DFT results

Crystal; Symmetry; Case; Method; Remark; Result
CF-type Al2CaO4; -; pressure: 4 GPa; EV93; -; electron band mass 0.92 m0
ordered Sn0.5Si0.5C3; Amm2, No. 38; -2% uniaxial strain parallel to [010]; mBEEF; doubtful: the cells may differ in a second way, such as a distortion that only some of them made, so their differences needn't come from the stated change; "real part of the complex refractive index at 193 nm 1.017; k (193 nm) 0.992"
ordered TaSnS3.5Se0.5; P3m1, No. 156; applied [11-20]–[1-100] shear of +4.5%; HSE06; -; calculated band gap Eg 0.0 eV
BaClS; C2/m, No. 12; -; r2SCAN; doubtful; hole effective mass (harmonic mean over directions) 3.594 m0
AuV8; I4/mmm, No. 139; -; PBEsol+DMFT; -; "largest long-lived d-shell local moment in the paramagnetic state 0.237 μ_B; largest instantaneous d-electron local moment 1.924 μ_B; mass enhancement m*/m 1.311"
SnMoSe4; C2/m; -; LDA; -; ΔEf -0.3 eV atom⁻¹
ordered Cs0.5K0.5Te0.5Se0.5; P3m1, No. 156; +2.4% uniaxial strain parallel to [11-20]; HSE06; -; "unit cell dimension a 5.578 Å; unit-cell edge length c 6.668 Å; crystal density 3.443 g/cm^3; avg. NN distance rNN 3.082 Å; shortest bond length from Te to its first coordination sphere 2.588 Å; d_max from Te to its first coordination shell 2.588 Å"
TiSn3SSe7; Pm; -2.4% biaxial strain in the (001) plane, other dimensions held; r2SCAN+D3(BJ); -; "589 nm reflectivity 30.34 %; real part of the complex refractive index at 589 nm 3.187; k (589 nm) 0.877; real part of the complex refractive index at 193 nm 1.995; k (193 nm) 2.374"